Computed values

| formula | space group | case | theory | remark | result |
|---|---|---|---|---|---|
| NaTiSe₂ | No. 166 | - | DFT (r2SCAN) | the magnetic order is undecided | maximum local magnetic moment 0.85 Bohr magnetons; volume magnetization μ0M 0.00 T; magnitude of the spin polarisation P at the Fermi energy 0.00 %; energetic preference for ferromagnetism over the lowest-lying alternative ordering -1 meV per magnetic atom |
| cubic Cr₃B₇O₁₃Br boracite | - | - | DFT (r2SCAN) | - | theoretical band gap Eg 1.97 eV |
| WMo3 | Fm-3m | - | DFT (r2SCAN) | - | modulus of rigidity (G) 136 GPa; tensile modulus 352 GPa |
| Y2Zr2O2N2I3F | C2/m | - | diffusion Monte Carlo on cohesion (with LDA's fixed nodes) | - | DMC cohesive energy 6.03 eV/atom |
| 2H-silver aluminate | - | (101̄0) face | DFT (r2SCAN) | - | ionization potential (IP) 5.36 eV |
| ZnMn3O4 | P-43m | - | r²SCAN+U | - | modulus of rigidity (G) 29 GPa; tensile modulus 80 GPa |
| sodium tetratungstate | No. 12 | - | G₀W₀@r²SCAN (with r²SCAN's spin-orbit coupling added) | - | theoretical lowest direct energy gap at the G0W0 level including spin–orbit interaction 3.59 eV; theoretical G0W0+SOC direct–fundamental gap difference 0.89 eV |
| Sc₃ZrN | No. 221 | - | DFT (r2SCAN) | - | theoretical density 4.17 g/cc; energy relative to competing phases 202 meV atom⁻¹; E_coh per atom 5.20 eV/atom; DOS at the Fermi level 0.42 per eV per atom |
| MgCr₂Te₄ | No. 227 | transition: Curie | HSE06 fit to orders, Monte Carlo | - | TC (HSE06, energy mapping) 140 K |
| Y₅B₂ | No. 65 | - | DFT (r2SCAN) | - | mean atomic volume 24.6 Å³/atom |
| Fe₆Zn | No. 69 | - | DFT (r2SCAN) | - | theoretical density 7.92 g/cc; energy relative to competing phases 8 meV atom⁻¹; E_coh per atom 4.21 eV/atom; DOS at the Fermi level 0.64 per eV per atom |
| MnFeB | P4/mbm | - | DFT (r2SCAN) | - | K0 175 GPa |
| CaCu | No. 194 | - | the learned potential PET-MAD, at its own relaxed structure and not DFT's | - | equilibrium volume predicted by a machine-learned interatomic potential 24.02 Å³/atom; MLIP formation energy (MLIP-relaxed structures) -0.033 eV/atom; energy relative to competing phases from a machine-learning potential at its own optimized geometries 78 meV atom⁻¹ |
| Mn3IrB | Pm-3m | - | DFT (r2SCAN) | - | theoretical density 9.79 g/cc; energy relative to competing phases 413 meV atom⁻¹; E_coh per atom 4.62 eV/atom; DOS at the Fermi level 0.59 per eV per atom |
| CsMo₂Br₇ | No. 141 | - | r²SCAN+U+rVV10 | - | energy of the lowest non-altermagnetic order relative to the lowest altermagnetic order -4.8 meV per magnetic atom |
| Ca₂Mn₃F₁₀ | No. 166 | - | r²SCAN+U | - | mean atomic volume 12.3 Å³/atom |